Crystal  Case  Method  Remark  Result
ZrO₂ (polar orthorhombic, Pca2_1) co-doped with Al on 3.12% and Ga on 3.12% of cation sites, with charge-compensating vacancies on 1.56% of the O sublattice  stress-free, one quasi-random Zr30AlGaO63 cell  PBEsol  not checked against measurements  computed energy band gap (counting any defect levels) 3.6 eV
polar orthorhombic Hf₀.₅Zr₀.₅O₂ (space group 29) with cation-site Gd at 12.5% and compensating O vacancies on 3.12% of the O sublattice  stress-free, one quasi-random Hf14Zr14Gd4O62 cell  r2SCAN  not checked against measurements; 4f levels left out  computed energy band gap (counting any defect levels) 4.2 eV
wurtzite GaN with Ca on 12.5% of the cation sites and Zr on 12.5% of the cation sites  stress-free, one quasi-random Ga36Ca6Zr6N48 cell  r2SCAN  the same calculation in HSE06 missed its lab check  computed energy band gap (counting any defect levels) 1.6 eV
monoclinic (P21/c) HfO2 with Sc on 6.25% of the cation sites and compensating vacancies on 1.56% of the O sites  clamped to the polar phase's (001) plane at -3% biaxial strain, in its own lowest orientation, one quasi-random Hf30Sc2O63 cell  HSE06 on r2SCAN+rVV10 geometries  not checked against measurements  computed energy band gap (counting any defect levels) 5.2 eV
tetragonal (P42/nmc) ZrO2  clamped to the polar phase's (001) plane at -1% biaxial strain, in its own lowest orientation  r2SCAN  not checked against measurements  computed energy band gap 4.6 eV
rutile TiO2 with 2 Y for Ti and 2 Cl for O in 8 formula units  lowest arrangement found, stress-free, space group Imma  HSE06 on r2SCAN+rVV10 geometries  not checked against measurements  computed energy band gap 3.6 eV
HfO₂ (polar orthorhombic, Pca2_1) co-doped with Al on 6.25% and Ti on 3.12% of cation sites, with charge-compensating vacancies on 1.56% of the O sublattice  stress-free, one quasi-random Hf29Al2TiO63 cell, uniform polarization reversal with the polar and spacer layers swapping roles  HSE06 on r2SCAN+rVV10 geometries  -  computed energy band gap (at the transition state) 5.1 eV
Ce-doped t-HfO₂ (P42/nmc) at 12.5% of cation sites, with dopants filling successive neighbouring cation planes perpendicular to the polar-phase b axis  stress-free, Hf28Ce4O64 cell  HSE06  not checked against measurements  computed energy band gap (counting any defect levels) 4.2 eV
polar orthorhombic HfO₂ (space group 29) with cation-site Mg at 6.25% and compensating O vacancies on 3.12% of the O sublattice  stress-free, one quasi-random Hf30Mg2O62 cell  HSE06  not checked against measurements  computed energy band gap (counting any defect levels) 5.5 eV
wz-Al₀.₇₅Sc₀.₂₅N with a cation-site La concentration of 16.7%  (0001) film at -1% biaxial strain, one quasi-random Al28Sc12La8N48 cell  r2SCAN  the same calculation in HSE06 missed its lab check  computed energy band gap (counting any defect levels) 2.5 eV
wurtzite GaN with Zn on 33.3% of the cation sites and Ta on 16.7% of the cation sites  stress-free, one quasi-random Ga24Zn16Ta8N48 cell, uniform polarization reversal through the layered hexagonal structure  HSE06 on r2SCAN+rVV10 geometries  -  computed energy band gap (at the transition state) 2.7 eV
180° DW on (101̄0) in wurtzite-type AlN  the zigzag inversion boundary IDB*, at +2% biaxial strain across the polar axis  HSE06 on r2SCAN+rVV10 geometries  not checked against measurements; small changes of the gap are unreliable  computed energy band gap (of a single domain, on the supercell's k-mesh) 5.2 eV; computed energy band gap (with the walls, on the supercell's k-mesh) 5.1 eV; VBM shift relative to a single domain 0.07 eV; conduction band edge energy referenced to the single-domain conduction band edge -0.03 eV
wurtzite Al0.67Sc0.33N with Ti on 6.25% of the cation sites and compensating vacancies on 2.08% of the cation sites  stress-free, one quasi-random Al28Sc16Ti3N48 cell  HSE06 on r2SCAN+rVV10 geometries  this method missed its lab check  computed energy band gap (counting any defect levels) 3.5 eV
(Al, Nb) co-doped monoclinic HfO₂ (P21/c) with 6.25% Al and 6.25% Nb on the cation sites  stress-free, one quasi-random Hf28Al2Nb2O64 cell  LDA  not checked against measurements  computed energy band gap (counting any defect levels) 3.0 eV
wz-GaN  (0001) film at -1% biaxial strain, lowest unconstrained path found for polarization reversal in 48 formula units  HSE06 on r2SCAN+rVV10 geometries  -  computed energy band gap (at the transition state) 3.3 eV
perovskite BaZrO3  (001) film at +2% biaxial strain, space group Fmmm  HSE06 on r2SCAN+rVV10 geometries  not checked against measurements  computed energy band gap 4.6 eV
tetragonal (P42/nmc) Hf0.5Zr0.5O2 with Sc on 3.12% of the cation sites and P on 3.12% of the cation sites  stress-free, one quasi-random Hf15Zr15ScPO64 cell  HSE06  not checked against measurements  computed energy band gap (counting any defect levels) 5.9 eV
ZrO₂ (polar orthorhombic, Pca2_1) co-doped with Y on 6.25% and Sc on 6.25% of cation sites, with charge-compensating vacancies on 3.12% of the O sublattice  stress-free, one quasi-random Zr28Y2Sc2O62 cell  HSE06  not checked against measurements; a more distorted form of the stress-free polar phase is lower  computed energy band gap (counting any defect levels) 5.2 eV
5-layer stack of MoS2 in AbA BcB CaC AcA CaC stacking  sites lettered from the bottom, anions in capitals  HSE06 on r2SCAN+rVV10 geometries  not checked against measurements  computed energy band gap 1.5 eV
(Y, Nb) co-doped monoclinic ZrO₂ (P21/c) with 12.5% Y and 12.5% Nb on the cation sites  stress-free, one quasi-random Zr24Y4Nb4O64 cell  HSE06  not checked against measurements  computed energy band gap (counting any defect levels) 4.5 eV
zinc blende ZnO with uncompensated vacancies on 4.17% of the O sites  stress-free, Zn48O46 cell  HSE06 on r2SCAN+rVV10 geometries  this method missed its lab check  computed energy band gap (counting any defect levels) 2.2 eV
Ce-doped m-ZrO₂ (P21/c), 12.5 cat% Ce  clamped to the polar phase's (111) plane at +2% biaxial strain, in its own lowest orientation, one quasi-random Zr28Ce4O64 cell  HSE06 on r2SCAN+rVV10 geometries  not checked against measurements  computed energy band gap (counting any defect levels) 4.1 eV
rutile-phase TiO₂ containing 2 Y in place of Ti and 1 vacant O site per 24 formula units  lowest arrangement found, stress-free, space group P1  HSE06 on r2SCAN+rVV10 geometries  not checked against measurements; the rutile cell can't hold a distortion that may lower it  computed energy band gap 3.7 eV
rutile TiO₂ codoped with 1 Ca_Ti and 2 F_O per 8 f.u.  lowest arrangement found, stress-free, space group P1  HSE06 on r2SCAN+rVV10 geometries  not checked against measurements  computed energy band gap 3.8 eV
Pca2₁ HfO₂  (111) film at +2% biaxial strain, lowest unconstrained path found for polarization reversal in 32 formula units  HSE06 on r2SCAN+rVV10 geometries  the saddle is unconfirmed  computed energy band gap (at the transition state) 6.1 eV
wurtzite-type AlN with magnesium substituted on 12.5% and zirconium on 12.5% of the cation sites  stress-free, one quasi-random Al36Mg6Zr6N48 cell  HSE06 on r2SCAN+rVV10 geometries  this method missed its lab check  computed energy band gap (counting any defect levels) 3.0 eV
wurtzite-type GaN with zinc substituted on 8.33% and niobium on 4.17% of the cation sites  stress-free, one quasi-random Ga42Zn4Nb2N48 cell  HSE06  this method missed its lab check  computed energy band gap (counting any defect levels) 3.0 eV
tetragonal (P42/nmc) ZrO2 with Lu on 3.12% of the cation sites and Ta on 3.12% of the cation sites  stress-free, one quasi-random Zr30LuTaO64 cell  HSE06  not checked against measurements  computed energy band gap (counting any defect levels) 5.6 eV
Lu- and Ta-codoped o-ZrO₂ (Pca2₁), Lu at 12.5% and Ta at 12.5% of the cation sublattice  stress-free, one quasi-random Zr24Lu4Ta4O64 cell  r2SCAN+rVV10  not checked against measurements  computed energy band gap (counting any defect levels) 4.0 eV
polar orthorhombic ZrO₂ (space group 29) with cation-site Al at 6.25% and compensating O vacancies on 1.56% of the O sublattice  stress-free, one quasi-random Zr30Al2O63 cell  PBEsol  not checked against measurements  computed energy band gap (counting any defect levels) 3.6 eV
P21/c-phase ZrO₂ with 3.12% of cation sites Ga, 3.12% of cation sites Sc and 1.56% of O sites vacant to compensate charge  stress-free, one quasi-random Zr30GaScO63 cell  HSE06  not checked against measurements  computed energy band gap (counting any defect levels) 5.2 eV
layered hexagonal (held flat) GaN with Lu on 33.3% of the cation sites  stress-free, one quasi-random Ga32Lu16N48 cell  HSE06 on r2SCAN+rVV10 geometries  this method missed its lab check  computed energy band gap (counting any defect levels) 2.3 eV